Calculated properties

At the SevenNet-0 (machine-learned potential) level, ordered Hf$_{0.25}$Ti$_{0.75}$N (C2/m, #12) ((100) biaxial strain, ε = -2.4%) shows a strain energy E$_s$ of 12.94 meV per atom and a mean in-plane stress (negative in compression) of -8.693 GPa.